DFT results

r²SCAN on HSE06 geometries run on sapphire (alumina), point defect Sn_Al, charge 0, spin 1/2, about C3 symmetry, nucleus: Al with 6 O at 1.85 to 2.01 Å, 4.94 Å from the atom with the most spin, mean of 3 alike (remark: this charge is never the stable one; the isotropic part lacks core polarization) finished: isotropic hyperfine parameter a for ²⁷Al = 4.18 MHz, ²⁷Al dipolar hyperfine coupling b (A∥ = a_iso + 2b) = 0.23 MHz
r²SCAN on HSE06 geometries run on wurtzite AlN (space group P63mc), vacancy of Al next to a vacancy of N, charge +3, spin 3/2, about Cs symmetry, nucleus: Al with 4 N at 1.87 to 1.88 Å, 1.88 Å from the atom with the most spin (remark: a state with opposed spins is lower; the ground state is unsure; the isotropic part lacks core polarization) finished: isotropic hyperfine parameter a for ²⁷Al = -10.7 MHz, ²⁷Al dipolar hyperfine coupling b (A∥ = a_iso + 2b) = 0.34 MHz